First-principles data

Q: What does RPBE//rev-vdW-DF2 give for SiH<sub>3</sub>CH<sub>3</sub>* → CH<sub>3</sub>* + SiH<sub>3</sub>* on Si-terminated PtSi(011) (b < a < c) (remark: the reactant is unbound in this method, so this means little)?
A: The activation barrier from the adsorbed reactant is 1.54 eV.

Q: What does ωB97M-V/SMD//B3LYP-D4 with 12 explicit outer waters give for the conversion of [NbO(OH)3(H2O)2] to [NbO(H3SiO4)(OH)2(H2O)2] in water with uptake of H4SiO4 and release of H2O (ligand, in any protonation state: silicate) (remark: not checked against measurements, and ωB97M-V/SMD's mean absolute error on binding constants is 1.8 log units)?
A: The log10 of the equilibrium constant at 25 °C is 2.7 and the standard Gibbs energy of reaction at 25 °C is -15.6 kJ/mol.